Simulation summary

At the PET-MAD-S 1.6 (machine-learned potential) level, In substituting for Ga (9-fold site) in Ti5Ga4 (space group P63/mcm) (1 in 16) shows a substitution energy E<sub>sub</sub> of 0.66 eV. At the GGA-PBE level, a substitutional lead dopant in bcc indium (1 in 32) (remark: doubtful) shows a substitution energy E<sub>sub</sub> of 0.07 eV. At the r²SCAN level, an antimony substitutional on tin (site 2 of 2) in ordered Sn<sub>0.2</sub>Ge<sub>0.2</sub>Si<sub>0.6</sub> (space group R3m, rhombohedral) (1 in 6) shows a substitution energy E<sub>sub</sub> of 0.68 eV. At the SevenNet-0 (machine-learned potential) level, a nitrogen substitutional on oxygen (4-fold site) in Zn<sub>2</sub>SnGeO<sub>6</sub> (space group R3, rhombohedral) (1 in 24) shows a substitution energy E<sub>sub</sub> of 4.10 eV. At the GGA-PBEsol level, an aluminum substitutional on cadmium in CdZn<sub>2</sub>S<sub>3</sub> (space group P3m1, trigonal) (1 in 4) shows a substitution energy E<sub>sub</sub> of 0.10 eV. At the PW91 level, a titanium substitutional on aluminum in ScAlCl<sub>6</sub> (space group R-3, rhombohedral) (1 in 4) (remark: doubtful: it includes the strain energy of another functional's geometry) shows a substitution energy E<sub>sub</sub> of -0.55 eV. At the LDA level, a chlorine substitutional on oxygen in cuprous oxide (space group Cmme, orthorhombic) (under +2.4% of biaxial strain in the (110) plane, 1 in 8) (remark: doubtful: it includes the strain energy of another functional's geometry) shows a substitution energy E<sub>sub</sub> of 2.93 eV. According to PET-OMat-S (machine-learned potential), Te-site Bi (site 1 of 2) in ordered Y2Se0.5S0.5Te2 (space group Imm2, No. 44) (on 1 of 12 sublattice sites) has a substitution energy E<sub>sub</sub> of 2.26 eV.